First-principles data

compound & symmetry & case & method & formation energy from the elements [eV per atom] \\
\hline
SrRh$_{3}$Zn$_{2}$ & P6/mmm & - & r²SCAN & -0.39 \\
WICl & P1 & no spin & r2SCAN+rVV10 & -0.56 \\
MnScO$_{3}$ & P-1 & - & r2SCAN+U+rVV10 & -2.93 \\
Pd$_{7}$Ga$_{3}$ & C2/m & - & GGA-PBE & -0.58 \\